Simulation summary

| Compound | Symmetry | Case | Method | Remark | Result |
|---|---|---|---|---|---|
| Fe2Pt | Fm-3m | - | TM | - | N(E) within ~0.2 eV of E_F 1.185 states/eV per atom; mean Fermi speed 2.800 10⁵ m/s; spin polarization around the Fermi energy -69.99 %; maximum local spin moment 3.053 μB |
| SrAu4P2 | R-3m | - | PBEsol | - | volume 19.2 Å^3/atom |
| cesium lead tribromide | R-3c | +3% biaxial strain in the (0001) plane, other dimensions held | LDA | without LO-TO splitting | top zone-centre optical mode 154 1/cm |
| ordered InAs0.8Sb0.2 | I-4m2 | +1.6% uniaxial strain along [001] | r2SCAN | without LO-TO splitting | top zone-centre optical mode 222 1/cm |